Task: estimate the PET-OMat-S (machine-learned potential) result for ZrTi3Ni4In2Sb2 [C2].
Answer: V/N 18.0 Å^3/atom